Calculated properties

monoclinic ZrO2 in P21/c, Ge on Zr's site next to Sr on Zr's site, charge -1, spin 1/2, about C1 symmetry, nucleus: Zr with 7 O at 2.00 to 2.36 Å, 2.15 Å from the atom with the most spin by DD-PBE0 on HSE06 geometries (remark: this charge is never the stable one; the isotropic part is numerically unsure by about 3 MHz; the isotropic part lacks core polarization) => isotropic ⁹¹Zr hyperfine coupling a 12.6 MHz
isolated Cl atom on unsupported monolayer WS2 (1H phase) with one upper-surface S vacancy, at the penetration transition state by r²SCAN+rVV10 (remark: bonds of the sheet break open) => height above the sheet's mid-plane -1.49 Å, Bader charge of Cl -0.51 e, magnetic moment in the PAW sphere of Cl 0.02 μB, shortest distance from the guest Cl to the sheet's W 2.33 Å, largest displacement of an atom of the sheet 1.71 Å, deformation energy of the sheet 6.95 eV
MgZnO2:H (space group Pmc2₁) with H substituting 6.25% of O, [H_O] = 2.6×10²¹ cm⁻³, ordered alloy, periodic array of neutral dopants, site beside 2 Mg and 2 Zn, at the undoped r2SCAN lattice, site symmetry m, no spin-orbit coupling by HSE06 on r²SCAN geometries (remark: this method missed its lab check; another form is close in energy, and other methods may prefer it) => optical effective mass of the electrons 0.666 m_e, unscreened plasma energy 2.34 eV
monoclinic ZrO2(010) between TiN(001) electrodes with 5.5 more O per nm², N atom (bonded to 4 Ti at 1.99 to 2.19 Å; 3.6 Å from the defect's centre; in the electrode's outer plane) at interstitial O (2.5 Å into the monoclinic ZrO2(010) from the electrode's outer plane) in a stack by LAK ΔSCF on r²SCAN geometries (remark: atoms' shifts narrowly missed their lab check; one small model of the interface; includes a wider rearrangement of the stack; atoms move off their sites) => core-level N 1s binding energy (from the Fermi level, calibrated to one measured line) 396.07 eV, core-level N 1s binding-energy shift (relative to the mean line inside the electrode without the defect) -1.05 eV